Within DFT-r2SCAN, Ti2CBi (P63/mmc) is found to have a modulus of rigidity of 54 GPa and a tensile modulus of 142 GPa.
Sc5AsSe4 (Immm, #71) was studied in r2SCAN+rVV10, where its modulus of rigidity equals 51 GPa and its tensile modulus equals 129 GPa.
L12 Ag3Au was studied in DFT-r2SCAN, where its modulus of rigidity equals 30 GPa and its tensile modulus equals 82 GPa.
A15 Nb3Si was studied in DFT-r2SCAN, where its modulus of rigidity equals 79 GPa and its tensile modulus equals 208 GPa.
Within r2SCAN+rVV10, Cu6MnWSe8 (P-4m2, #115) is found to have a modulus of rigidity of 22 GPa and a tensile modulus of 56 GPa.
Within DFT-r2SCAN, Pt3BiSbSe2 (C2/m, #12) is found to have a modulus of rigidity of 17 GPa and a tensile modulus of 47 GPa.
pyrochlore Pt2In2O7 was studied in DFT-r2SCAN, where its modulus of rigidity equals 110 GPa and its tensile modulus equals 283 GPa.
FeZr24W7N48 (Cm, #8) was studied in DFT-r2SCAN, where its modulus of rigidity equals 81 GPa and its tensile modulus equals 213 GPa.
DyPtAs (P63/mmc) was studied in DFT-r2SCAN, where its modulus of rigidity equals 50 GPa and its tensile modulus equals 133 GPa.
ZrSnTe (P4/nmm, #129) was studied in DFT-r2SCAN, where its modulus of rigidity equals 57 GPa and its tensile modulus equals 141 GPa.
Within r2SCAN+rVV10, Ti4Zn3Al (Pmmm, #47) is found to have a modulus of rigidity of 69 GPa and a tensile modulus of 174 GPa.
Within r2SCAN+rVV10, La3PbO (Pm-3m, #221) is found to have a modulus of rigidity of 38 GPa and a tensile modulus of 97 GPa.